| Crystal | Symmetry | Case | Theory | Remark | Result |
|---|---|---|---|---|---|
| (100)-oriented GaInNSb surface | Pmn21, no. 31 | 11.5 Å film | DFT (LDA) | doubtful: it includes the strain energy of another functional's geometry | specific surface energy 0.38 J/m² |
| ZnCr2C | R-3m, no. 166 | - | MACE-MPA-0 (machine-learned potential) | without LO-TO splitting | ω_max(Γ) 532 cm-1 |
| AuHf4C2P | P-6m2, no. 187 | - | DFT-r2SCAN | - | density of states N(E) averaged over approximately E_F ± 0.2 eV 0.392 states/eV per atom |
| (010)-oriented Nb2ZrC3 surface | Immm, no. 71 | 9.0 Å film | DFT-PBEsol | - | density of states N(E) averaged over approximately E_F ± 0.2 eV 0.245 states/eV per atom |
| Ti4As3 | I-43d, no. 220 | Sc on the Ti site, 1 in 16 | PBEsol+DMFT | - | maximum long-time d-shell magnetic moment in the paramagnetic phase 0.205 μB; largest instantaneous d-shell magnetic moment 1.662 μB |
| MoSSe | R3m, no. 160 | 2D sheet, 4 layers | MS1 | doubtful | VBM depth below vacuum 4.67 eV |
| CuTeSeCl | P21/c, no. 14 | - | r2SCAN+D4 | - | calculated VBM–CBM gap 0.99 eV |
| CaO3 | - | slab cut parallel to the (010) plane, about 9 Å thick | DFT-PBEsol | - | lattice parameter a 5.594 Å; length of lattice vector b 5.653 Å; mean NN distance 1.661 Å; thickness t measured between outermost atomic centres 7.689 Å |
| (100)-oriented Zn3Ca2 surface | Immm, no. 71 | 4.4 Å film | DFT-r2SCAN | - | E_vac − E_F 2.83 eV |
| Pb4SSeTe2 | R-3m, no. 166 | Cl on the Se site, 1 in 4 | DFT (LDA) | doubtful | ΔE_sub -0.44 eV |
| (100)-oriented germanium surface | P42/mnm, no. 136 | 11.2 Å film, hydrogen-capped | DFT-PBEsol | - | excess energy per unit surface area vs. the bulk and free H2 molecules 0.297 J/m² |
| Cs3Te2Se2 | P-1 | - | DFT-PBEsol | - | density of states N(E) averaged over approximately E_F ± 0.2 eV 0.223 states/eV per atom |
| Ca3SiO | Imma | Hf substituting for Ca (10-fold site), 1 in 18 | DFT-r2SCAN | doubtful: the moment doesn't fit the electron count, so bands are partly filled on this k-mesh | net magnetic moment of the simulation cell (spin only) 0.519 μB; highest spin moment of any atom 0.149 μB |
| Sc2Sb2STe5 | - | 2D sheet | DFT (LDA) | doubtful | VBM depth below vacuum 5.34 eV |
| Pt2NiCu3 | C2/m | - | DFT-PBEsol | - | density of states N(E) averaged over approximately E_F ± 0.2 eV 0.601 states/eV per atom |
| InSeF | C2/m | - | PET-MAD-S 1.6+D3(BJ) (machine-learned potential) | without LO-TO splitting | ω_max(Γ) 387 cm-1 |
| Sr5Si4 | C2/m | (010) surface, 7.2 Å film | HISS | doubtful: it includes the strain energy of another functional's geometry | specific surface energy 0.91 J/m² |
| AgLaCaSe3 | P21/m, no. 11 | As on the Se site (next to 1 Ag), 1 in 12 | DFT-PBEsol | - | calculated largest E_g near the Fermi energy 0.760 eV; calculated electronic gap between occupied and empty levels 0.000 eV |
| InAl9Ga2P6Sb6 | P1, no. 1 | close pair | DFT-HSE06 | - | d_min(In–In) 3.942 Å |
| GaIn3Rh4Zr4 | Imm2, no. 44 | - | DFT-PBEsol | - | longitudinal sound speed in the polycrystalline material 4.558 km s⁻¹; shear sound speed (polycrystalline) 1.954 km s⁻¹; Debye temperature (elastic) 251.9 K |
| (100)-oriented CuCsF3 surface | I4/mcm, no. 140 | 6.5 Å film | r2SCAN+SOC | - | E_vac − E_F 5.58 eV |
| Nb4Ba3KO12 | P4/mmm, no. 123 | neutral native Nb interstitial, 40-atom cell | DFT (LDA) | - | density of states N(E) averaged over approximately E_F ± 0.4 eV 0.302 states/eV per atom |
| Ti2VSi6 | C222 | (001) surface, 6.5 Å film | DFT-PBEsol | - | density of states N(E) averaged over approximately E_F ± 0.2 eV 0.921 states/eV per atom |
| (100)-oriented IrNb4Ti4 surface | I4/mmm, no. 139 | 9.6 Å film | r2SCAN+SOC | - | density of states N(E) averaged over approximately E_F ± 0.2 eV 1.057 states/eV per atom |